Simulation summary

compound & symmetry & method & atomic volume [A^3/atom] \\
\hline
LaSnO & P$\bar{3}$m1 & HSE06 & 24 \\
Sr2YSbO6 & P21/c & r²SCAN & 14 \\
half-Heusler ScPdSb & - & r²SCAN & 21 \\
FeCo6Al5 & Cmmm & r²SCAN & 11 \\
Y$_{3}$HfIr$_{4}$ & P4/mmm & r²SCAN & 19 \\
CaV$_{2}$O$_{6}$ & C2/m & r²SCAN & 14 \\
Ca$_{2}$Pd$_{2}$Bi & Immm & r²SCAN & 24 \\
Nd$_{6}$OsO$_{12}$ & R$\bar{3}$ & r²SCAN & 15 \\
O3-NaTiO$_{2}$ & - & r²SCAN & 11 \\
Pd$_{5}$CuAs & P4/mmm & r²SCAN & 15 \\
Y$_{16}$HgSi$_{31}$ & Fmm2 & r²SCAN & 19 \\
FeB-type TiSi & - & GGA-PBEsol & 14 \\
Sc$_{7}$Al$_{8}$TaF$_{48}$ & P$\bar{1}$ & r²SCAN & 13 \\
ilmenite-type ZnMnO$_{3}$ & - & r2SCAN+rVV10 & 10 \\
Y$_{2}$Se$_{3}$ & Fddd & HSE06 & 29 \\
Ga2GeTe & I-42d & r2SCANh & 26 \\
Nb7InGa24 & P4/mmm & r²SCAN & 16 \\
CaBeO$_{2}$ & I$\bar{4}$2d & HSE06 & 10 \\
Li$_{5}$Ni$_{2}$Fe$_{5}$O$_{12}$ & Cm & r2SCAN+U & 9 \\
Ni2GaS3 & Cc & r²SCAN & 18 \\
SrGa$_{2}$(SeO$_{3}$)$_{4}$ & P$\bar{1}$ & HSE06 & 14 \\
TiMoS$_{3}$ & P2$_{1}$/m & r²SCAN & 17 \\
Fe$_{7}$Co$_{4}$Ga & Cmmm & r²SCAN & 12 \\
Sc$_{3}$Ga & P6$_{3}$/mmc & GGA-PBEsol & 20 \\